Simulation summary

We ran HSE06 on Al4GaN3As2 in P1 and found that its energy relative to the composition-weighted average of Al₅N₃As₂ and Ga₅N₃As₂ in their C2 forms is 16.42 meV/atom.